Calculated properties

Q: What does r²SCAN+U give for Mg7Fe2O9 (C2)?
A: The ρ is 4.12 g/cm3 and the energy above the convex hull of competing phases is 9 meV/atom.